Calculated properties

Formula & System & Theory & Remark & Result \\
\hline
gaseous RuMeF3⁺ & doublet, rearranged, cation of: trifluoro(methyl)ruthenium & ωB97X-D3(BJ) & a ground state's spin is unsure; lacks the spin-orbit correction & zero-point vibrational energy 1.225 eV; ω_min (harmonic) 34 cm⁻¹; harmonic wavenumber of the highest-frequency mode 3248 cm⁻¹ \\
gaseous Co(MeCp) & name: (methylcyclopentadienyl)cobalt & ωB97X-D3(BJ) & - & zero-point vibrational energy 3.027 eV \\
gaseous Ge(CH2tBu)Cl3⁺ & doublet, cation of: trichloro(neopentyl)germane & ωB97X-D3(BJ) & the ion is at best metastable & zero-point vibrational energy 4.175 eV \\
gaseous Co(CO)(NO) & name: carbonyl(nitrosyl)cobalt & ωB97X-D3(BJ) & - & zero-point vibrational energy 0.396 eV; ω_min (harmonic) 57 cm⁻¹; harmonic wavenumber of the highest-frequency mode 2156 cm⁻¹ \\
gaseous Ru(OMe)2⁺ & doublet, cation of: dimethoxoruthenium & ωB97X-D3(BJ) & a ground state's spin is unsure & zero-point vibrational energy 2.282 eV \\
gaseous CuCl(N2) & name: chloro(dinitrogen)copper & ωB97X-D3(BJ) & - & zero-point vibrational energy 0.246 eV; ω_min (harmonic) 77 cm⁻¹; harmonic wavenumber of the highest-frequency mode 2479 cm⁻¹ \\
gaseous Ge(OMe)⁻ & triplet, anion of: methoxogermanium & ωB97X-D3(BJ) & - & zero-point vibrational energy 1.096 eV; ω_min (harmonic) 110 cm⁻¹; harmonic wavenumber of the highest-frequency mode 2989 cm⁻¹ \\
gaseous Ni(OAc) & name: (acetato)nickel & ωB97X-D3(BJ) & - & zero-point vibrational energy 1.396 eV; ω_min (harmonic) 21 cm⁻¹; harmonic wavenumber of the highest-frequency mode 3191 cm⁻¹ \\
gaseous AsH2(NEtMe)⁻ & doublet, anion of: (ethylmethylamino)arsine & ωB97X-D3(BJ) & the ion is at best metastable & zero-point vibrational energy 3.309 eV \\
gaseous YF & name: yttrium monofluoride & ωB97X-D3(BJ) & - & zero-point vibrational energy 0.039 eV; vibrational constant ωe 628 cm⁻¹ \\
gaseous SeS⁻ & doublet, anion of: selenium monosulfide & ωB97X-D3(BJ) & - & zero-point vibrational energy 0.031 eV; vibrational constant ωe 497 cm⁻¹ \\
gaseous Sc(OH)2⁺ & singlet, cation of: dihydroxoscandium & ωB97X-D3(BJ) & - & zero-point vibrational energy 0.717 eV; ω_min (harmonic) 154 cm⁻¹; harmonic wavenumber of the highest-frequency mode 3910 cm⁻¹ \\
gaseous Si5H12⁻ & doublet, anion of: neopentasilane & ωB97X-D3(BJ) & - & zero-point vibrational energy 2.674 eV \\
gaseous RhMe3 & name: trimethylrhodium & ωB97X-D3(BJ) & - & zero-point vibrational energy 2.943 eV \\
gaseous TaF5(NH3)⁻ & doublet, anion of: amminepentafluorotantalum & ωB97X-D3(BJ) & - & zero-point vibrational energy 1.291 eV \\
gaseous AlMe2(NiPr2) & name: (diisopropylamido)dimethylaluminium & ωB97X-D3(BJ) & - & zero-point vibrational energy 7.305 eV \\